{"compound": "K5AgO2Se", "space_group": "P4/mmm", "system": "+1% strain applied along the [001] axis", "method": "DFT (PBEsol)", "CBM effective mass [m₀]": 0.53}
{"compound": "Ge2O3H2", "space_group": "R-3", "method": "rev-vdW-DF2", "CBM effective mass [m₀]": 1.05}
{"compound": "r-BN", "space_group": "R3m", "system": "applied [1-100]–[11-20] shear of +3%", "method": "SCAN", "CBM effective mass [m₀]": 0.49}
{"compound": "AuInS2", "space_group": "P4_2/m", "method": "mBJ", "CBM effective mass [m₀]": 2.01}
{"compound": "Ca2Al3GaSe8", "space_group": "Pm", "method": "DFT (PBEsol)", "CBM effective mass [m₀]": 0.53}
{"compound": "SrBi2TiO6", "space_group": "R3", "system": "at 12 gigapascals", "method": "SG4", "remark": "doubtful", "CBM effective mass [m₀]": 0.83}
{"compound": "Cs2BaPb2Te4", "space_group": "C2/m", "method": "r2SCAN meta-GGA", "CBM effective mass [m₀]": 0.30}
{"compound": "double perovskite Ba2ZnMoO6", "method": "HSE06 hybrid DFT", "CBM effective mass [m₀]": 1.36}